{"formula": "W3MoS4O4", "sg": "Pm, #6", "xc": "DFT (LDA)", "excess enthalpy over a mechanical mixture of Pmm2 W3MoS8 and Pmm2 W3MoO8 [meV per atom]": 42.98}